DFT results

At the r2SCAN+U+rVV10 level, nickelous oxide in Fm3̄m, no. 225 shows a density of 6.84 g/cm³ and an energy above competing phases of -96 meV/atom. As measured, it has a density of 6.72 g/cm³ (fcc).

At the r2SCAN+rVV10 level, As₃Mg₂Sr₂ in C2/m, no. 12 shows a volume of 26 Å³ per atom.

According to a photodiode's simulation (drift-diffusion, with HSE06's gap and carriers and r2SCAN's spectrum), rock-salt yttrium(III) nitride (remark: for evenly absorbed light, since the calculation absorbs none) has a photodiode bandwidth of 37.93 GHz and a saturation current density of 41056.7 A/cm².

At the DFT-HSE06 level, Ba2InO3F in P4/nmm shows a volume of 17 Å³ per atom.